amorphous WO3 with 4.1 OH per nm² (a model of tungsten's native oxide) versus methylated amorphous SiO2 (a model of SiOCH), with 2.8 Si-CH3 and 1.4 OH per nm², initial uptake of bis(ethylcyclopentadienyl)ruthenium after the inhibitor butylphosphonic acid (100 Pa; a layer with a one-molecule gap in each cell wherever it stays, which leaves SiOCH with none), precursor partial pressure 10 Pa | transition-state theory on HSE06-D3(BJ)//r²SCAN+rVV10 (no better than guessing on published processes) (remark: r2SCAN+rVV10 missed its lab check on sticking probabilities; first steps on ideal surfaces, not a film's selectivity; one patch of a glass that a learned potential made; the slab may have a lower form; this approach missed its lab check on selectivity; uptake on SiOCH may be too high; uptake on oxidised W is rough) | orders of magnitude in uptake-rate ratio, oxidized W over SiOCH, at 250 °C 11.2 | orders of magnitude in uptake-rate ratio, oxidized W over SiOCH, at 350 °C 8.9